First-principles data

| crystal | method | separation between the metal and substrate slabs [Å] |
|---|---|---|
| interface between Al (111) and MgAl2O4 (001) | r2SCAN+rVV10 | 2.42 |
| interface between Pd (111) and Li2O (111) | r2SCAN+rVV10 | 2.31 |